First-principles data

Tl2Li3I5 (C2/m) was studied in revPBE0, where its computed band gap Eg equals 4.46 eV.